First-principles data

Formula, System, Functional, Remark, ⁶⁷Zn NQCC (C_Q) [MHz]
amorphous oxide with a metal composition of In:Ga:Zn = 3:1:1, "Zn atom (bonded to 4 O; 3.17 Å from the defect) at an O vacancy (charge 0; the missing O was bonded to 2 In and 2 Zn; nearest metals In at 1.6 Å, In at 1.8 Å, Zn at 2.3 Å, Zn at 2.5 Å and Zn at 3.2 Å)", LAK on r2SCAN geometries, such values missed their lab check; a learned potential made the glass; includes a lasting rearrangement of the glass, 18.7